Computed values

crystal, case, method, effective coordination number of titanium, average length of bonds to Ti [angstrom], effective coordination number of zirconium, average length of bonds to Zr [angstrom], effective coordination number of oxygen, average length of bonds to O [angstrom]
polar orthorhombic (Pca21) ZrO2 with Ti on 6.25% of the cation sites, "clamped to the polar phase's (111) plane at -3% biaxial strain, in its own lowest orientation, one quasi-random Zr30Ti2O64 cell", r²SCAN+rVV10, 6.2, 2.012, 6.7, 2.122, 3.4, 2.112